Simulation summary

interstitial O at the Σ5 (210)[001] symmetric tilt grain boundary in fcc Cu, one O atom per 0.14 nm² of boundary, pulled along its normal at 0 K with the lateral lattice held, 30-site bicrystal 3.6 Å across at its narrowest with boundaries 12 Å apart, strain counted from the clean bicrystal's length / r²SCAN (remark: a rearranged structure's, as it gave way in part first, so it may depend much on the loading steps) / distance between the Cu-O neighbours that the load stretches most (at the highest stress): 3.58 Å / radius of the largest void, to the nearest nucleus (at the highest stress): 2.3 Å / largest lateral slip between neighbouring atoms (at the highest stress): 2.0 Å